Calculated properties

Calculations on an O atom (of a hydroxyl; neighbours In at 2.24 Å (which has 6 O), In at 2.25 Å (6 O), In at 2.25 Å (5 O); H at 0.977 Å; 0.98 Å from the defect) at interstitial H (charge +1; as a hydroxyl; nearest metals In at 2.8 Å, In at 2.8 Å, Ga at 2.8 Å, In at 2.9 Å and Ga at 2.9 Å) in reduced-density amorphous InGaZnO4 (ρ = 4.75 g cm⁻³) with LAK ΔSCF on r2SCAN geometries (remark: a learned potential made the glass; without the cell's charged background, about 0.2 eV higher per unit of positive charge) yield an O 1s core-level shift (CLS) from the mean O binding energy in the pristine film of 1.89 eV.